Calculated properties

| crystal | case | method | remark | energy of mixing from ZrTe5 and SnTe5 as such sheets [meV/atom] |
|---|---|---|---|---|
| ZrSnTe10 | two-dimensional crystal | r2SCAN | doubtful: it includes the strain energy of another functional's geometry | 18.52 |